{"compound": "LaCuAlSi2(100)", "space_group": "I-4m2, #119", "system": "8.1 Å film", "method": "HSE06", "computed band gap Eg [eV]": 0.00}
{"compound": "InGaAs2", "space_group": "R-3m, #166", "system": "Tl(Ga) defect, 1 in 7", "method": "r2SCAN", "substitution energy E_sub [eV]": 0.56}
{"compound": "Ce2NiGa10", "space_group": "I4/mmm, #139", "system": "Vac(Ga)[0] defect (site 2 of 4), 26-atom cell", "method": "PBEsol", "remark": "doubtful", "density of electronic states g(E) within roughly 0.4 eV on either side of the Fermi level [states/eV per atom]": 1.592, "spin polarization around the Fermi energy [%]": 42.69, "total magnetic moment per cell [μB]": 2.334}
{"compound": "MgY2Cu2", "space_group": "P4/mbm, #127", "system": "Mg(Y)[0] defect, 30-atom cell", "method": "PBEsol", "density of electronic states g(E) within roughly 0.4 eV on either side of the Fermi level [states/eV per atom]": 0.828}
{"compound": "Ca4Pd2N", "space_group": "I4/mmm, #139", "system": "Vac(N)[0] defect, 35-atom cell", "method": "PBEsol", "density of electronic states g(E) within roughly 0.4 eV on either side of the Fermi level [states/eV per atom]": 0.466}
{"compound": "Fe2CoB2", "space_group": "P4/mbm, #127", "method": "PET-OMat-S (machine-learned potential)", "B0 [GPa]": 234}
{"compound": "BaCoAuP(100)", "space_group": "P4/nmm, #129", "system": "5.7 Å film", "method": "PBEsol", "remark": "doubtful: the average over energy may be far from the value at the Fermi level itself, and can even change the other way", "density of electronic states g(E) within roughly 0.2 eV on either side of the Fermi level [states/eV per atom]": 0.590}
{"compound": "Y7Pd2Se2", "space_group": "Imm2, #44", "system": "Vac(Pd)[0] defect, 33-atom cell, from the pure elements", "method": "rev-vdW-DF2", "remark": "doubtful: it includes the strain energy of another functional's geometry", "energy of formation [eV]": 2.81}
{"compound": "Al2Te2S3", "space_group": "C2/m, #12", "method": "r2SCAN+D3(BJ)", "unit-cell edge length a [Å]": 13.43, "unit-cell edge length b [Å]": 3.755, "cell length c [Å]": 8.830, "mass per unit volume [g/cm^3]": 3.736, "mean nearest-neighbor separation [Å]": 2.436, "β (conventional cell) [degrees]": 126.0}
{"compound": "ErCuPb", "space_group": "P6_3mc, #186", "method": "HSE06", "computed band gap Eg [eV]": 0.00}
{"compound": "KInS(001)", "space_group": "Cmcm, #63", "system": "6.0 Å film", "method": "PET-OMAD-S (machine-learned potential)", "γ_surf [J m⁻²]": 0.23}
{"compound": "FeZn2(010)", "space_group": "Cmcm, #63", "system": "13.9 Å film", "method": "PBEsol", "γ_surf [J m⁻²]": 1.50}